Formula	Symmetry	System	Method	Remark	Result
Na4AuBr2Cl	P2/m	-	DFT (LDA)	-	hole effective mass m_h* harmonically averaged over directions 0.632 m0
Mg3CdZn2O6	P3m1	-	DFT-PBEsol	-	hole effective mass m_h* harmonically averaged over directions 0.785 m0; VRH shear modulus G 34.88 GPa; Hill Young's modulus E_H 95.52 GPa; elastic modulus C11 174.2 GPa; elastic modulus C12 99.28 GPa
MnAl₂S₂Se₂	P1	-	DFT-r2SCAN	doubtful: two programs disagree under PBEsol	hole effective mass m_h* harmonically averaged over directions 1.264 m0
Cu2NiZrO4	P2/m	-	vdW-DF-cx	-	hole effective mass m_h* harmonically averaged over directions 1.184 m0; highest spin moment of any atom 1.498 μB
Cs₂HfBr₂I₄	C2/m	-	AM05	doubtful	hole effective mass m_h* harmonically averaged over directions 1.000 m0
RbHgAlF₆	P312	-	HISS+SOC	doubtful	hole effective mass m_h* harmonically averaged over directions 5.174 m0
ordered PbSnTe₀.₅SSe₀.₅	Cm	-	EV93	doubtful	hole effective mass m_h* harmonically averaged over directions 0.132 m0
RhScBr6	C2	-	N12	doubtful	hole effective mass m_h* harmonically averaged over directions 3.175 m0
Mg₂PbSnS₄	Pmm2	-	DFT-PBEsol	-	hole effective mass m_h* harmonically averaged over directions 0.434 m0
SrBa2Br5Cl	Cm	-	MS1	doubtful	hole effective mass m_h* harmonically averaged over directions 1.018 m0
SrInGeH	P3m1	-	DFT-r2SCAN	doubtful: two programs disagree under PBEsol	hole effective mass m_h* harmonically averaged over directions 0.185 m0
ordered Sc₀.₅In₀.₂₅Al₀.₂₅N	R-3m	-	rMS-RPBEl	-	hole effective mass m_h* harmonically averaged over directions 0.627 m0
ordered BaAl₀.₅Ga₁.₅Te₄	P-42m	-	DFT-PBEsol	-	hole effective mass m_h* harmonically averaged over directions 0.278 m0; maximum zone-centre vibrational frequency of the computational cell 320.8 1/cm; formation energy referenced to the P4/nbm phases of BaAl₂Te₄ and BaGa₂Te₄ 0.161 meV/atom; VRH shear modulus G 13.92 GPa; Hill Young's modulus E_H 35.15 GPa; ν_VRH 0.262
Li₅PS	P4/mmm	-	rMGGAC	-	hole effective mass m_h* harmonically averaged over directions 0.498 m0
Cs₃F₂Cl	P-3m1	-	WC	doubtful	hole effective mass m_h* harmonically averaged over directions 4.226 m0
Ba₃PdO₄	I4/mmm	-	DFT-HSE06	doubtful	hole effective mass m_h* harmonically averaged over directions 1.761 m0
Mg₂PbSnTe₄	Pmm2	-	DFT-PBEsol	-	hole effective mass m_h* harmonically averaged over directions 0.210 m0; VRH shear modulus G 25.97 GPa; Hill Young's modulus E_H 65.85 GPa; ν_VRH 0.268; longitudinal acoustic velocity (polycrystalline average) 3.611 km/s
ordered Mg₀.₅Cd₀.₅Te₀.₂₅S₀.₇₅	Pm	-	DFT-PBEsol	doubtful: it relaxed to a cell whose proportions differ from the given one's by over 8%	hole effective mass m_h* harmonically averaged over directions 0.388 m0; VRH shear modulus G 12.39 GPa; Hill Young's modulus E_H 32.70 GPa; maximum zone-centre vibrational frequency of the computational cell 366.0 1/cm; formation energy referenced to the Pm phases of MgCdTe₂ and MgCdS₂ -17.03 meV/atom; ν_VRH 0.320
Sc₃HF₂Br₃I₃	Cm	-	vdW-DF2	doubtful	hole effective mass m_h* harmonically averaged over directions 0.757 m0
FrScSe₂	R-3m	-	MS0	-	hole effective mass m_h* harmonically averaged over directions 0.481 m0
AgPCO	P2₁/m	-	rVV10	-	hole effective mass m_h* harmonically averaged over directions 0.549 m0; VRH shear modulus G 6.10 GPa; Hill Young's modulus E_H 16.08 GPa; ν_VRH 0.317
CaZnC₂N₄	R-3m	SL with (m, n) = (1, 1)	OFR2	-	hole effective mass m_h* harmonically averaged over directions 0.983 m0
Pb2AlNbO6	Fm-3m	-	mBJ	-	hole effective mass m_h* harmonically averaged over directions 0.520 m0
AgCuSc₂S₄	I-42m	-	DFT-r2SCAN	-	hole effective mass m_h* harmonically averaged over directions 1.304 m0; VRH shear modulus G 13.05 GPa; Hill Young's modulus E_H 36.79 GPa; elastic modulus C11 85.13 GPa; elastic modulus C12 70.38 GPa
K₂AsF₅	I4mm	-	DFT-r2SCAN	doubtful	hole effective mass m_h* harmonically averaged over directions 5.764 m0
LuRhF₆	R-3	-	DFT-PBEsol	doubtful: two programs disagree under PBEsol	hole effective mass m_h* harmonically averaged over directions 4.444 m0
ordered In₀.₅Ga₀.₅S	Pmn2₁	-	DFT (LDA)	-	hole effective mass m_h* harmonically averaged over directions 0.369 m0; VRH shear modulus G 28.12 GPa; Hill Young's modulus E_H 69.38 GPa; maximum zone-centre vibrational frequency of the computational cell 367.8 1/cm; formation energy referenced to the Pnnm phases of InS and GaS 5.090 meV/atom; ν_VRH 0.233
BaCaCdP₂	Cmc2₁	-	DFT-PBEsol	-	hole effective mass m_h* harmonically averaged over directions 0.429 m0; VRH shear modulus G 32.11 GPa; Hill Young's modulus E_H 79.45 GPa; ν_VRH 0.237; longitudinal acoustic velocity (polycrystalline average) 4.517 km/s
Au2Sc2SeS3	Cm	-	DFT-PBEsol	-	hole effective mass m_h* harmonically averaged over directions 0.739 m0; VRH shear modulus G 8.92 GPa; Hill Young's modulus E_H 23.91 GPa; ν_VRH 0.340; longitudinal acoustic velocity (polycrystalline average) 2.522 km/s
Sc2S2Se	Immm	-	TASK	doubtful	hole effective mass m_h* harmonically averaged over directions 0.389 m0
FrCsIn₂S₄	C2	-	vdW-DF-cx	-	hole effective mass m_h* harmonically averaged over directions 1.537 m0
MgZn5Se6	P3m1	-	DFT-PBEsol	-	hole effective mass m_h* harmonically averaged over directions 0.290 m0; VRH shear modulus G 24.98 GPa; Hill Young's modulus E_H 65.99 GPa; elastic modulus C11 98.12 GPa; elastic modulus C12 47.31 GPa